Calculated properties

## chalcopyrite MgGeAs₂
PET-OMAD-S (machine-learned potential) results
volume: 24.6 Å³/atom

## PdNi3SiGe3 in Pm, +1.12% shear strain between [001] and [010]
DFT-PBE results
density of states within about 0.2 eV of the Fermi level: 0.308 states/eV per atom

## CuTa in Cmcm
PET-MAD-S 1.6 (machine-learned potential) results
remark: doubtful: it relaxed to a cell whose proportions differ from the given one's by over 8%
energy of formation: 0.07 eV/atom

## Ti₃MoAl₈ in Amm2
EAM (force field) results
lowest optical phonon at the zone centre (negative if imaginary): 89.17 cm⁻¹

## Ti₂Ag in I4/mmm
DFT-PBE results
density of states within about 0.2 eV of the Fermi level: 0.769 states/eV per atom
mean Fermi velocity: 3.070 10⁵ m/s

## K₂N₂O₃S₃ in Pm
DFT-PBEsol results
energy of formation: -0.53 eV/atom

## BaCa2Sn3O9 in P4/mmm
DFT-PBEsol results
energy of formation: -2.24 eV/atom

## LuInGaAlO6 in Cm, +2.4% uniaxial strain along [010], other dimensions held
DFT-PBE results
calculated band gap: 2.18 eV

## LaSnPb₂ in P4/mmm
DFT-r2SCAN results
bulk modulus: 54 GPa

## GeSi₃O₈ in C2
DFT-PBEsol results
shortest distance from O to its first shell of neighbours: 1.630 Å
longest distance from O to its first shell of neighbours: 1.762 Å

## β-Sn in I4₁/amd, -1% (001) biaxial strain
DFT-PBE results
strain normal to the (001) plane: 0.578 %

## Na₂TiCrO₆ in P4/mmm
WC results
energy of formation: -2.26 eV/atom